First-principles data

Ti at the Σ5 (001) twist GB in fcc Al (one segregated atom for every 0.80 nm² of boundary) was studied in PBEsol (remark: the same calculation in r2SCAN missed its lab check; may depend on the cell's size), where its E_seg at the most favorable segregation site, relative to a substitutional site in bulk Al (negative if bound) equals -0.23 eV.